Calculated properties

* ZrAgSi2 (space group P4/nmm, tetragonal): OFR2 average DOS within approximately ±0.2 eV of the Fermi level 0.436 states/eV per atom